Compound	Space group	Case	Method	Remark	Result
α-cristobalite SiO2(101) with 4.9 Q3 silanols per nm²	-	etch step (*O)3Si(OH) + HF(g) → (*O)2SiF(OH) + *OH (HF breaking the Si-O back bond, with a neighbouring group of the surface as the proton's relay), surface unit cell of 1.63 nm²	r²SCAN+rVV10	-	r(Si-F) at the TS, bond formed 1.79 Å; O-H distance at the transition state (a bond that the reaction forms, shorter of two) 1.00 Å; O-H distance at the transition state (a bond that the reaction forms, longer of two) 1.30 Å; interatomic F-H distance in the activated complex (bond cleaved by the reaction) 1.64 Å; interatomic O-H distance in the activated complex (bond cleaved by the reaction) 1.17 Å; interatomic Si-O distance in the activated complex (bond cleaved by the reaction) 1.77 Å
near-interfacial V_O in an amorphous Al2O3/In3GaZn2O8 bilayer, both layers amorphous	-	at a depth of 2.3 Å in amorphous In3GaZn2O8 from interface 1, with 2 Ga and 1 Zn nearest neighbors	r²SCAN	one site in one model; includes a wider rearrangement of the stack; not converged with the cell's size; a lower structure may be missing; the same calculation in HSE06 missed its lab check	U_eff = E(q+1) + E(q−1) − 2E(q) at q = +1 -1.67 eV
the gas-phase dissociative ionization e⁻ + InMe(SMe) → InMe⁺ + SMe + 2 e⁻	-	-	ωB97M-V//ωB97X-D3(BJ)	not checked against measurements	thermodynamic threshold energy at 0 K 8.95 eV
amorphous In-Ga-Zn oxide (In:Ga:Zn = 5:1:3)	-	O atom (bonded to 3 In and 1 Zn; 3.12 Å from the defect) (the higher in coupling of 2 such) at an O vacancy holding one H (charge +1; as H on metal; the missing O was bonded to 3 In and 1 Zn; nearest metals In at 2.0 Å, In at 2.4 Å, In at 2.5 Å, Zn at 2.9 Å and In at 3.4 Å)	LAK on r²SCAN geometries	such values missed their lab check; a learned potential made the glass; the structure isn't a minimum in HSE06	nuclear quadrupole coupling constant C_Q of ¹⁷O 1.34 MHz
XeF2 on am-HfO2 with a surface OH concentration of 6.7×10¹⁴ cm⁻²	-	coverage 0.84 per nm², reacted: split into Xe (unbound) and 2 × F (on Hf), 2 Xe-F bonds opened	rev-vdW-DF2//r²SCAN+rVV10	not checked against measurements; one small patch, and a learned potential made the glass; other products may be lower	energy change on reactive adsorption of the gas-phase molecule (negative if exothermic) -2.54 eV
a-InGaZnO4 (low density, 4.75 g/cc)	-	Ga atom (bonded to 5 O at 1.86 to 2.01 Å), quenched structure 4, no defects	r²SCAN	such values missed their lab check; a learned potential made the glass; the sign means little, as η is near 1	⁷¹Ga QCC (C_Q) -8.2 MHz; EFG asymmetry parameter η 0.90
gaseous HOF	-	name: hypofluorous acid	ωB97M-V without VV10//ωB97X-D3(BJ)	not checked against measurements	mean static electronic polarisability 1.69 Å^3
silicon–zinc neutral-atom pair in isolation	-	lowest state identified, spin-unrestricted SCF	scalar-relativistic r²SCAN	-	total spin squared ⟨S²⟩ at an interatomic distance of 0.2 Å 0.81; total spin squared ⟨S²⟩ at an interatomic distance of 0.25 Å 0.00; total spin squared ⟨S²⟩ at an interatomic distance of 0.3 Å 0.00; total spin squared ⟨S²⟩ at an interatomic distance of 0.35 Å 0.00; total spin squared ⟨S²⟩ at an interatomic distance of 0.4 Å 0.00; total spin squared ⟨S²⟩ at an interatomic distance of 0.45 Å 0.00
SiH3Br(ads) → SiH2Br(ads) + H(ads) on the W(110) surface	-	-	harmonic transition-state theory on rev-vdW-DF2	this method missed its lab check on barriers; it probably has a faster way to split	log10 of the rate constant of the forward reaction in s⁻¹ at 200 °C 12.9; log10 of the rate constant of the forward reaction in s⁻¹ at 300 °C 12.9; log10 of the rate constant of the forward reaction in s⁻¹ at 400 °C 13.0; log10 of the reverse rate constant in s⁻¹ at 300 °C, per site at unit coverages 9.4; log10 of the fraction of gas-phase collisions with the surface that lead to reaction at 300 °C 0.0
gaseous SiFCl3	-	name: trichlorofluorosilane	binary-encounter-Bethe (BEB) theory on Hartree-Fock orbitals with an ωB97M-V threshold	-	maximum total electron ionization cross section σ_max 11.5 Å²
Al3Ti	I4/mmm	Ti_Al–Al_i defect pair, most stable of the geometries considered, tetragonal D0_22 (tI8) lattice	RPBE + dilute-defect thermodynamics with r²SCAN vibrations	not checked against measurements	lg cd at thermal equilibrium, 400 °C, stoichiometric material, cd per lattice site -25.4; log10 of the equilibrium defect site fraction (per lattice site) at 400 °C, 0.2 at.% Al excess -30.1; log10 of the equilibrium defect site fraction (per lattice site) at 400 °C, 0.2 at.% Ti excess -20.8
YRe2	P63/mmc	relaxed using the r2SCAN functional	HSE	-	areal ballistic conductance for transport normal to the (0001) plane 0.568 ×10¹⁵ S/m²; areal ballistic conductance for transport normal to the (10-10) plane 0.446 ×10¹⁵ S/m²; areal ballistic conductance for transport normal to the (11-20) plane 0.460 ×10¹⁵ S/m²; areal ballistic conductance for transport normal to the (10-11) plane 0.514 ×10¹⁵ S/m²
a-InGaZnO (In:Ga:Zn = 1:2:1)	-	Zn atom (bonded to 4 O; 3.41 Å from the defect) at an O vacancy (charge +2; the missing O was bonded to 1 In and 2 Ga; nearest metals In at 1.8 Å, Ga at 2.1 Å, Ga at 2.9 Å, Zn at 3.2 Å and Ga at 3.3 Å)	HSE06 on r²SCAN geometries	such values missed their lab check; a learned potential made the glass	⁶⁷Zn quadrupolar coupling constant C_Q 16.9 MHz
Si	Fd-3m	cleavage fracture on a (111) plane decorated with Ga_Si substitutional defects, gallium sheet concentration 1.95/nm², equivalent to 1 in every 4 primitive planar cells, neutral supercell, split at an interlayer distance of 2.36 Å	r²SCAN	-	unrelaxed E_sep (opening δ = 2.2 Å) 2.881 J/m^2; decohesion energy for complete rigid separation 3.018 J/m^2
rubidium–lead neutral-atom pair in isolation	-	best candidate found for the electronic ground state	scalar-relativistic r²SCAN	-	E_HOMO at R = 1.4 Å -2.96 eV; E_HOMO at R = 1.5 Å -2.89 eV; E_HOMO at R = 1.6 Å -2.83 eV; E_HOMO at R = 1.8 Å -2.72 eV; E_HOMO at R = 2 Å -2.63 eV; E_HOMO at R = 2.2 Å -2.56 eV
an isolated pair of neutral Mn and Sn atoms	-	lowest electronic state found, spin-unrestricted	scalar-relativistic r²SCAN	-	total spin squared ⟨S²⟩ at an interatomic distance of 0.7 Å 0.77; total spin squared ⟨S²⟩ at an interatomic distance of 0.8 Å 0.88; total spin squared ⟨S²⟩ at an interatomic distance of 0.9 Å 1.30; total spin squared ⟨S²⟩ at an interatomic distance of 1 Å 8.76; total spin squared ⟨S²⟩ at an interatomic distance of 1.1 Å 1.99; total spin squared ⟨S²⟩ at an interatomic distance of 1.2 Å 3.91
a-InGaZnO (In:Ga:Zn = 1:1:4)	-	O atom (bonded to 1 In and 3 Zn; 2.68 Å from the defect) at interstitial H (charge +1; as a hydroxyl; nearest metals Zn at 2.5 Å, Zn at 2.5 Å, In at 2.6 Å, Zn at 2.7 Å and In at 2.7 Å)	LAK on r²SCAN geometries	such values missed their lab check; a learned potential made the glass; includes a lasting rearrangement of the glass	nuclear quadrupole coupling constant C_Q of ¹⁷O 2.18 MHz
clean (001) face of TiSi2 in the C54 structure	-	C atom (bonded to 2 O and C, and to Si of the surface) of intact adsorbed EtCOOH, areal coverage of 0.64 per square nanometer	r²SCAN+rVV10	the thin slab distorts; the surface is metastable, as it has a lower form; a bond of the surface opens	smallest bonded C–O distance 1.42 Å; maximum bond distance r_max(C–O) 1.48 Å; carbon–carbon bond length 1.52 Å; C–Si bond length to the surface 1.99 Å; height h above the top non-H atom of the adsorbate-free slab 1.8 Å
one copper atom incorporated on the iridium sublattice of IrSi at 0.8 Å below the silicon-terminated (011) face	-	indexed with b < a < c	rev-vdW-DF2	this method missed its lab check on pure metals	E_sub (Cu replacing Ir, solid Cu and Ir as references) 0.44 eV; segregation energy relative to the equivalent site 3.5 Å below the surface (negative if this site is favored) -0.22 eV
the aqueous cleavage of the Ge-Si bond of Ge(OSiH3)3-SiH3 (a cluster model of SiGe under its native oxide) by F⁻	-	3 further explicit waters, etchant at 1 mol/L, an alternative to the lowest path found, associative path	ωB97M-V/SMD//B3LYP-D4	this method missed its lab check; rough, as a constrained structure stands in for a saddle; ωB97M-V's barriers for Ge and SiGe are far above those from measured etch rates	activation free energy at 25 °C (largest rise from the reactants or any earlier minimum) 163.1 kJ/mol
H3PO4-promoted Si–N hydrolysis of SiH3-NHSiH3 (H-rich nitride/polysilazane cluster model) in water	-	3 additional explicit water molecules, 1 M etchant, associative mechanism	ωB97M-V/SMD//B3LYP-D4	this method missed its lab check; the change with temperature is unreliable; ωB97M-V's Si-N barriers are far below those from measured etch rates	activation free energy at 80 °C (largest rise from the reactants or any earlier minimum) 60.4 kJ/mol; decadic logarithm of the Eyring–Polanyi rate per bond in s⁻¹ at 80 °C with etchant at 1 mol dm⁻³ 3.9; activation free energy at 160 °C (largest rise from the reactants or any earlier minimum) 74.9 kJ/mol; decadic logarithm of the Eyring–Polanyi rate per bond in s⁻¹ at 160 °C with etchant at 1 mol dm⁻³ 3.9
gas-phase DEA reaction C2HF5 + e⁻ → CHF2CF2 + F⁻	-	parent molecule: pentafluoroethane	r²SCAN-D4//ωB97X-D3(BJ)	not checked against measurements	thermodynamic threshold energy at 0 K 1.94 eV
the reaction N2H4* → NH2NH* + H* on Mo(110) precovered with 10.7 O per nm²	-	1.12 nm² cell	harmonic transition-state theory on r²SCAN+rVV10//rev-vdW-DF2	the same calculation in rev-vdW-DF2 missed its lab check on clean surfaces' barriers; the layer has a lower arrangement that the search missed; the barrier may be too high, as the path starts above the reactants' lowest state	log10 of the rate constant of the forward reaction in s⁻¹ at 200 °C 3.0; log10 of the rate constant of the forward reaction in s⁻¹ at 300 °C 4.7; log10 of the rate constant of the forward reaction in s⁻¹ at 400 °C 5.9
aqueous Si–Ge cleavage reaction between OH⁻ and Si(OSiH3)3-GeH3 (a molecular model of SiGe with a native oxide overlayer)	-	3 additional explicit water molecules, 1 M etchant, associative mechanism	LC-ωPBE-D3(BJ)/SMD//B3LYP-D4	this method missed its lab check; the change with temperature is unreliable; ωB97M-V's barriers for Ge and SiGe are far above those from measured etch rates	decadic logarithm of the Eyring–Polanyi rate per bond in s⁻¹ at 80 °C with etchant at 1 mol dm⁻³ 3.4
gaseous TeMe(NCO)⁺	-	doublet, cation of: (isocyanato)(methyl)tellurium	ωB97X-D3(BJ)	-	net Hirshfeld charge on the Te atom 0.79 e; methyl ligand charge (Hirshfeld) 0.17 e; Hirshfeld charge on the isocyanato ligand 0.04 e; net Hirshfeld spin population at the Te site 0.77; integrated Hirshfeld spin density on the methyl group 0.05; Hirshfeld spin population on the isocyanato ligand 0.18
MgO in the rock-salt structure with Be occupying 4 of the 16 Mg sites in the cell	-	one quasi-random cell, (001) film at -2% biaxial strain, space group P1, pseudocubic axes a ≤ b, single domain at 0 K and fixed strain	DFT-LDA	the same calculation in r2SCAN+rVV10 missed its lab check; r2SCAN+rVV10 misses the rise in permittivity seen in real (Be,Mg)O films	avg. static dielectric constant κ 10.3; through-thickness static relative permittivity 11.8; static dielectric constant along a 8.88; zero-frequency dielectric constant for E ∥ b 10.2; static permittivity εc 11.8
SiMe2Cl2 adsorbed on bare cubic TaN(100), distorted	-	undissociated, 0.65 molecules/nm²	r²SCAN+rVV10	partly dissociated, with a bond stretched by over 18%; the thin slab distorts; the surface is metastable, as it has a lower form; at best metastable, as a reacted form is lower in r2SCAN+rVV10	surface distortion energy 0.50 eV; E(adsorbate in adsorbed geometry) − E(relaxed free adsorbate) 3.03 eV; adsorbate-slab interaction energy, excluding deformation energies -6.03 eV; adsorption energy contribution from nonlocal vdW correlation -0.58 eV
the reaction CH2C(O)CCO* + O* → CHC(O)CCO* + OH* on Ir(211)	-	-	harmonic transition-state theory on RPBE//rev-vdW-DF2	-	200 °C forward rate constant per site at unit coverages, log10(k/s⁻¹) -8.1; 300 °C forward rate constant per site at unit coverages, log10(k/s⁻¹) -4.5; 400 °C forward rate constant per site at unit coverages, log10(k/s⁻¹) -2.0; log10 of the reverse rate constant in s⁻¹ at 300 °C, per site at unit coverages -5.0
gas-phase ion-pair formation e⁻ + BEt2Cl → BEt2⁺ + Cl⁻ + e⁻	-	-	CCSD(T)//ωB97X-D3(BJ)	not checked against measurements	thermodynamic threshold energy at 0 K 7.76 eV
4H-SiC	-	silicon–vacancy complex (Si(C)–V(C)), 4H polytype, charge -1, spin 1/2, on the quasi-cubic site of C and the quasi-cubic site of C, about C1 symmetry, nucleus: Si with 3 C at 1.90 to 1.97 Å, with the most spin	DD-PBE0 on HSE06 geometries	the isotropic part lacks core polarization	A_iso(²⁹Si) -372 MHz; anisotropic HF interaction constant b for ²⁹Si (defined by A∥ = a + 2b) -29.0 MHz
reactant complex of the gas-phase ligand exchange Cu(iPr-amd) + SiH2Cl2 → CuCl + SiH2ClN(C(CH3)(NCH(CH3)2))(CH(CH3)2)	-	singlet; iPr-amd: N,N'-diisopropylacetamidinate	PBE0-D3(BJ)//ωB97X-D3(BJ)	not checked against measurements	H_rel (298 K, separated reactants as zero) -99.9 kJ/mol
H-covered GaN(000-1)	-	reaction In(CH3)3(g) + H* → In(CH3)2* + CH4(g) (exchange with a surface group; the molecule's C atom bonds to the surface group's H atom, and the rest of the molecule stays on the surface) at a surface N atom, H on three top atoms in four, 1.05 nm² cell	r²SCAN+rVV10	not checked against measurements	precursor-state adsorption energy before reaction (negative = bound) -1.79 eV; reaction energy with both reactants and products at infinite separation -1.32 eV; reaction energy excluding product desorption (separated reactants to adsorbed products) -1.53 eV; energy of desorption of the gaseous product 0.21 eV